formula  functional  electronic part of the relative permittivity (ε_el)  experiment
cubic perovskite potassium tantalate  DFT-r2SCAN  4.90  electronic permittivity = 4.592